{"formula": "Ti3HfO8", "sg": "Cm, monoclinic", "case": "V_Ti^0 center (site 2 of 3), periodic cell with 36 atoms", "xc": "r²SCAN+rVV10", "computed E_LUMO − E_HOMO [eV]": 0.456}
{"formula": "2H-ScCuO2", "sg": "P63/mmc", "case": "Hg substituting for Cu, 1 in 8", "xc": "GW (G0W0 from r²SCAN)", "computed E_LUMO − E_HOMO [eV]": 0.968}
{"formula": "TiS2", "sg": "I41/amd, tetragonal", "case": "Te_Ti center, substituted fraction x = 1/8", "xc": "PBEsol", "computed E_LUMO − E_HOMO [eV]": 0.000}
{"formula": "Al2In3NP4", "sg": "Cm, monoclinic", "case": "Ge_Al center (next to 4 P), substituted fraction x = 1/6", "xc": "MS-B86bl", "computed E_LUMO − E_HOMO [eV]": 0.000}
{"formula": "AlInAsSb", "sg": "R3m, rhombohedral", "case": "V_As^0 center (next to 3 Al and 1 In), periodic cell with 32 atoms", "xc": "HSE03", "computed E_LUMO − E_HOMO [eV]": 0.000}
{"formula": "zinc-blende InAs", "case": "Ti_In center, substituted fraction x = 1/16", "xc": "SOGGA", "computed E_LUMO − E_HOMO [eV]": 0.000}
{"formula": "Ni3PdTiZrHfAs4", "sg": "P1, triclinic", "case": "V_Ni^0 center (4-fold site), periodic cell with 33 atoms", "xc": "HSE06", "computed E_LUMO − E_HOMO [eV]": 0.000}
{"formula": "WCuO3F2", "sg": "P21/m, monoclinic", "case": "Fe_Cu center, substituted fraction x = 1/4", "xc": "DSH", "computed E_LUMO − E_HOMO [eV]": 2.926, "net spin magnetic moment per cell [Bohr magnetons]": 7, "largest local magnetic moment (spin contribution) [Bohr magnetons]": 4.415}
{"formula": "AlGa3Sb4", "sg": "Pm, monoclinic", "case": "V_Sb^0 center (site 2 of 4), periodic cell with 32 atoms", "xc": "HSE06", "computed E_LUMO − E_HOMO [eV]": 0.000}
{"formula": "TiSe2", "case": "freestanding sheet", "xc": "PBEsol", "computed E_LUMO − E_HOMO [eV]": 0.000}
{"formula": "Cu2BeSiSe4", "sg": "I-42m, tetragonal", "case": "Sb_Se center, substituted fraction x = 1/16", "xc": "optB88-vdW", "computed E_LUMO − E_HOMO [eV]": 0.000}
{"formula": "Ga4PAs2Sb", "sg": "Pm, monoclinic", "case": "Si_As center (site 1 of 2), substituted fraction x = 1/8", "xc": "BEEF-vdW", "computed E_LUMO − E_HOMO [eV]": 0.000}
{"formula": "Cs2TlTiCl6", "sg": "R-3", "xc": "HSE06", "computed E_LUMO − E_HOMO [eV]": 2.716, "largest local magnetic moment (spin contribution) [Bohr magnetons]": 0.880}
{"formula": "YIn6GaN8", "sg": "P-42m", "case": "Hg substituting for In (site 3 of 3), 1 in 12", "xc": "r²SCAN+rVV10", "computed E_LUMO − E_HOMO [eV]": 0.000}
{"formula": "Ba2AlSiP", "sg": "P-1", "case": "neutral P-on-Al antisite, 30-atom cell", "xc": "HSE06", "computed E_LUMO − E_HOMO [eV]": 0.170}
{"formula": "Y2CSe", "sg": "P63/mmc, hexagonal", "case": "As_C center, substituted fraction x = 1/8", "xc": "r²SCAN", "computed E_LUMO − E_HOMO [eV]": 0.000}
{"formula": "ZnCd3O4", "sg": "Pmn21, orthorhombic", "case": "P_O center (site 2 of 3), substituted fraction x = 1/16", "xc": "PBEsol", "computed E_LUMO − E_HOMO [eV]": 0.000}
{"formula": "AlSn11Ge16Te28", "sg": "Cm", "xc": "PBEsol", "computed E_LUMO − E_HOMO [eV]": 0.000}
{"formula": "Cd3MgPo4", "sg": "I-42m, tetragonal", "case": "Ag_Mg center, substituted fraction x = 1/4", "xc": "GAM", "computed E_LUMO − E_HOMO [eV]": 0.000}
{"formula": "Ge3Si", "sg": "Cmcm", "case": "neutral Si-on-Ge antisite (next to 4 Ge), 32-atom cell", "xc": "GFN1-xTB (tight binding)", "computed E_LUMO − E_HOMO [eV]": 0.087}
{"formula": "NbVO4", "sg": "Pmma, orthorhombic", "case": "Ta_Nb center, substituted fraction x = 1/4", "xc": "HSE06", "computed E_LUMO − E_HOMO [eV]": 1.239, "net spin magnetic moment per cell [Bohr magnetons]": 8, "largest local magnetic moment (spin contribution) [Bohr magnetons]": 1.789}
{"formula": "Nb2Cu3O8", "sg": "P-1, triclinic", "xc": "r²SCAN", "remark": "not the ground state", "computed E_LUMO − E_HOMO [eV]": 0.716}
{"formula": "Hg2CdSeTe2", "sg": "I-4m2, tetragonal", "xc": "N12", "computed E_LUMO − E_HOMO [eV]": 0.000}
{"formula": "Hg3Se2Te", "sg": "Cc, monoclinic", "xc": "r²SCAN+D4", "computed E_LUMO − E_HOMO [eV]": 0.028}
{"formula": "NaBeP", "sg": "P-6m2", "case": "Al substituting for Be, 12.5% Al", "xc": "DSH", "computed E_LUMO − E_HOMO [eV]": 0.000}
{"formula": "GaIn6ScN8", "sg": "C2/m, monoclinic", "case": "V_N^0 center (site 4 of 4), periodic cell with 32 atoms", "xc": "PBEsol", "computed E_LUMO − E_HOMO [eV]": 0.000}
{"formula": "B4PAsSb2", "sg": "I-42m, tetragonal", "case": "V_Sb^0 center, periodic cell with 32 atoms", "xc": "r²SCANh", "remark": "doubtful: the moment doesn't fit the electron count, so bands are partly filled on this k-mesh", "computed E_LUMO − E_HOMO [eV]": 0.000, "net spin magnetic moment per cell [Bohr magnetons]": 1.5, "largest local magnetic moment (spin contribution) [Bohr magnetons]": 0.156}
{"formula": "Y2FrF7", "sg": "Cmmm, orthorhombic", "case": "O_F center (site 2 of 3), substituted fraction x = 1/21", "xc": "DD-PBE0", "computed E_LUMO − E_HOMO [eV]": 7.188, "net spin magnetic moment per cell [Bohr magnetons]": 1, "largest local magnetic moment (spin contribution) [Bohr magnetons]": 0.908}
{"formula": "TiZrGe2Te2", "sg": "P4mm, tetragonal", "xc": "optB88-vdW", "computed E_LUMO − E_HOMO [eV]": 0.000}
{"formula": "CdZnO2", "sg": "I-42d", "case": "neutral Zn vacancy, 32-atom cell", "xc": "HSE06", "computed E_LUMO − E_HOMO [eV]": 0.545, "net spin magnetic moment per cell [Bohr magnetons]": 2, "largest local magnetic moment (spin contribution) [Bohr magnetons]": 0.416}
{"formula": "SrSi2-type BaSi2", "case": "Eu_Ba center, substituted fraction x = 1/8", "xc": "r²SCAN", "computed E_LUMO − E_HOMO [eV]": 0.031}
{"formula": "Ba4Sr2O5N", "sg": "C2/c", "case": "far pair", "xc": "HSE06", "computed E_LUMO − E_HOMO [eV]": 2.376, "net spin magnetic moment per cell [Bohr magnetons]": 2, "largest local magnetic moment (spin contribution) [Bohr magnetons]": 0.836}